First-principles data

Within r2SCAN+rVV10, the reaction acetone → acetone* (bound by its C and its O) on amorphous Al2O3 with 7.2 OH per nm² (1.11 nm² cell) (remark: one patch of a glass that a learned potential made; the slab has a lower form) is found to have a Bader charge of the reacting Al atom at the transition state of 2.60 e and a Bader charge of the reacting C atom at the transition state of 0.98 e.